DFT results

Crystal & Space group & Theory & DD-RSH-CAM ionization potential of the most stable surface [eV] & Electron affinity χ calculated with DD-RSH-CAM [eV] \\
\hline
InAsO3 (0001) & R-3 & DD-RSH-CAM, with the vacuum from r²SCAN+rVV10 & 4.25 & 2.89 \\
SnMgI4 (1 0 0) & C2/m & DD-RSH-CAM, with the vacuum from r²SCAN+rVV10 & 5.79 & 2.82 \\